Simulation summary

crystal; symmetry; system; method; remark; result
tetragonal In₄P₂AsSb; P4̄m2, tetragonal; -; GGA-PBEsol; -; E_f -0.1 eV atom⁻¹
Ag4SnSb; P4/mmm; -; GGA-PBEsol; doubtful; average DOS within approximately ±0.2 eV of the Fermi level 0.315 states/eV per atom
In2AsBi; I-42d; -; LAK; -; atomic volume 35 A^3/atom
monoclinic AlGa₂P₂Sb; Cm, monoclinic; +2% (100) biaxial strain; LDA; -; "energy relative to the unstrained structure 8.915 meV per atom; average in-plane normal stress (+ tensile, − compressive) 3.122 GPa"
monoclinic HfTaTiSi₆; P2, monoclinic; -; r²SCAN; -; mean Ti-site bond distance (CN = 10) 2.704 Å
monoclinic Sr₂Sc₂O₅; C2/m, monoclinic; -; GGA-PBEsol; without LO-TO splitting; maximum zone-center phonon frequency (no LO-TO splitting) 600 cm-1
CaAuGe; P63/mmc; -; MACE-MPA-0 (machine-learned potential); -; E_f -0.7 eV atom⁻¹
tetragonal TaAsO₅; P4/nmm, tetragonal; at the lattice parameters of TaPO₅; vdW-DF2; -; theoretical E_g (direct) 4.388 eV
tetragonal Nb₃Co₄Cu; I4/mmm, tetragonal; -; GGA-PBEsol; without LO-TO splitting; maximum zone-center phonon frequency (no LO-TO splitting) 278 cm-1
orthorhombic TiZrW₂N₄; Amm2, orthorhombic; -; r2SCAN+SOC; -; E_f -1.1 eV atom⁻¹
InAlN2; R-3m; +2.4% biaxial strain in the (0001) plane; PET-OMAD-S+D3(BJ) (machine-learned potential); -; "average lattice thermal conductivity at 300 K 8.756 W/mK; lattice thermal conductivity κ_⊥ (normal to c) at 300 K 7.940 W/mK; lattice thermal conductivity parallel to c (300 K) 10.39 W/mK; average κ_L at 300 K (isotopically pure) 8.762 W/mK"
Rh2CdIn3; Fmmm; -; HSE; -; bulk modulus K 106 GPa
CuAg2C3N3SeS2; Cm; -; GGA-PBEsol; -; static relative permittivity 6
rhombohedral MgPbF₆; R3̄, rhombohedral; -; QSGW; -; theoretical VBM–CBM gap 9.1 eV
orthorhombic Al₃VO₄Cl₄; Fmm2, orthorhombic; -; rVV10; -; "G_H 33.88 GPa; Young's modulus E in the Hill approximation 83.22 GPa; max. atomic spin moment m_s 1.569 Bohr magnetons; Poisson's ratio ν_H in the Hill approximation 0.228"
WVN; P2/m; -; HSE; -; theoretical VBM–CBM gap 0.0 eV